Si(110) slab with H atoms on the remaining surface sites, band of the Si-Si stretch of SiH3 bonded to Si (mixed with the motion of the slab's own bonds; Si-Si stretch of SiH2 bonded to two Si; one mode per cell) at the reacting site after the step Si2H6(g) → Si2H5* + H* (at two bonded surface atoms (bare Si and bare Si)), lateral cell size 1.3 nm² | r²SCAN+rVV10 (remark: the product may have lower forms) | d_avg of the bonds involved in the stretching mode 2.341 angstrom | bond-parallel Cartesian force constant k_∥ between the two bonded atoms 9.4 eV/Å²
(101) surface of α-cristobalite SiO2 with 4.9 Q³ silanols/nm², band of the O-H stretch of hydrogen-bonded OH bonded to Mo and Si (one mode per cell) at the reacting site after the step Mo(CO)6 → Mo(CO)5* + CO, lateral cell size 1.6 nm² | GGA-PBEsol (remark: the product may have lower forms) | d_avg of the bonds involved in the stretching mode 0.996 angstrom